Calculated properties

compound  space group  case  theory  remark  result  experimental value
Sr2PdTiO6  P63/mmc  -  r²SCAN  -  enthalpy of formation -2.5 eV per atom  -
LiWSbO6  Pbcn  -  r2SCAN+rVV10  -  computed band gap 2.9 eV  -
hexagonal B4SSc3  P-6m2, No. 187  -  r²SCAN  -  enthalpy of formation -1.1 eV per atom  -
rhombohedral BaTiO3  R3m  temperature: 300  r²SCAN  -  lattice thermal conductivity along the most conductive direction at room temperature (BTE, r2SCAN) 7.31 W m⁻¹ K⁻¹; smallest principal value of the lattice thermal conductivity tensor at room temperature from the Boltzmann transport equation with r²SCAN 7.18 W m⁻¹ K⁻¹; ratio of κL in the most conductive direction to that in the least conductive at room temperature (Boltzmann transport, r²SCAN) 1.02; κL (avg., isotopically pure, 300 K, r2SCAN-BTE) 7.30 W m⁻¹ K⁻¹; ⟨Γ/ω⟩ (phonon BTE, r2SCAN, 300 K) 2.5 %; r2SCAN BTE coherent share of κ_lat at room temperature 5 %  -
Ba3SrB8S16  P422  -  r²SCAN  -  ρ_calc 3.09 g/cc; E_hull (compound itself excluded from the hull) 26 meV/atom; cohesion energy 4.85 eV per atom  -
tetragonal FO2PbSc  P4/mmm, No. 123  -  r²SCAN  without LO-TO splitting  highest optical phonon frequency at Γ 583 cm-1  -
orthorhombic AgGaRb4S4  I222, No. 23  temperature: 200  Boltzmann equation in PET-MAD, on a structure that the potential relaxed and DFT didn't  -  average lattice thermal conductivity at 200 K from the Boltzmann transport equation with a machine-learned potential 0.69 W m⁻¹ K⁻¹; κL along the highest-κL direction (BTE, MLIP, 200 K) 0.75 W m⁻¹ K⁻¹; smallest principal value of the MLIP-based BTE lattice thermal conductivity tensor at 200 K 0.60 W m⁻¹ K⁻¹; κph anisotropy ratio (max/min, 200 K, MLFF + BTE) 1.25; mean lattice contribution to the thermal conductivity at 200 K with all elements monoisotopic (Boltzmann equation, machine-learnt potential) 0.69 W m⁻¹ K⁻¹; average fractional linewidth Γ/ω at T = 200 K from the phonon BTE with an ML potential 4.5 %  -
orthorhombic HLiO2Sn  Pmn2_1, No. 31  -  optB86b-vdW  -  V/N 12 Å^3/atom  -
monoclinic Ge2PbSe3  Cc, No. 9  -  r2SCAN+rVV10  -  enthalpy of formation -0.3 eV per atom  -
tetragonal AlH4Th2  I4/mcm, No. 140  -  r²SCAN  -  ρ_calc 8.66 g/cc; E_hull (compound itself excluded from the hull) 43 meV/atom; cohesion energy 4.05 eV per atom; Fermi-level density of states 0.21 per eV per atom  -
LiIn3  I4/mmm  -  r²SCAN  -  computed band gap 0.0 eV  -
Ba2LaVO6  Cmc21  -  PBEsol  -  largest e33 over all crystal orientations 0.62 C/m2; d33,max 4.0 pC/N; highest longitudinal piezoelectric g constant 28.1 mV m/N; largest shear component of the piezoelectric tensor dij 2.8 pC/N; piezoelectric d coefficient for hydrostatic loading 7.2 pC/N; max. k_t² 2.2 %  -
cubic Ge3La4  I-43d, No. 220  -  r2SCAN, at 300 K with vibrations  -  r2SCAN volume at room temperature including vibrational effects 29.92 Å^3/atom  -
Sr2Hg  P4/mmm  -  PBEsol with the coupling to phonons  -  Sommerfeld coefficient 5.42 mJ/(mol K²)  -
γ′-GaSe  R-3m  -  r2SCAN+D4  -  ρ_calc 4.99 g/cc; E_hull (compound itself excluded from the hull) -88 meV/atom  GaSe (hexagonal, layered): density = 5.03 g/cm³
Ca3Mg4Si4  Immm  -  r2SCAN, for the best-conducting or the mean polarisation  -  photon energy at which the imaginary part of the interband dielectric function reaches 1 (highest-conductivity polarization or polarization average) 0.38 eV  -
trigonal B2CaMg6  P3m1, No. 156  wavelength: 800, thickness: 10  PBEsol, for the best-conducting or the mean polarisation  -  lowest plasmon energy for the most conductive or the average polarisation 6.85 eV  -
monoclinic ClO4PbRe  Cm, No. 8  -  r2SCAN, static, by perturbation theory  -  powder-averaged static SHG coefficient 7.24 pm/V; static SHG d_max (parallel polarizations) 11.99 pm/V  -
tetragonal CsO8Rb2Ta  I-42m, No. 121  -  r²SCAN  -  ρ_calc 4.80 g/cc; E_hull (compound itself excluded from the hull) 100 meV/atom; cohesion energy 4.30 eV per atom  -
orthorhombic CdNaSb  Pnma, No. 62  -  r²SCAN  -  net magnetic moment μ 0.0 μB per atom  -
trigonal BaSr2  P-3m1, No. 164  -  anisotropic Eliashberg theory in PBEsol  -  anisotropic Eliashberg Tc 0.0 K  -
Li2BeGe  R3m  -  PBEsol  -  enthalpy of formation -0.2 eV per atom  -
SrCuTeF  P4/nmm  -  an independent-particle absorption spectrum (r2SCAN+rVV10, shifted to HSE06's gap)  -  optical anisotropy Δn (589 nm) 0.207; index of refraction n for 589 nm light 2.64; computed absorption onset offset E_onset − Eg 0.48 eV  -
monoclinic Bi2Cl4HgSe2  C2/m, No. 12  -  r²SCAN  -  enthalpy of formation -0.8 eV per atom  -